(100)-oriented BiLaNi surface (F-43m, #216), top layer Ni, then LaBi, from the bulk band edges by r2SCAN -> ionization potential (IP) 3.88 eV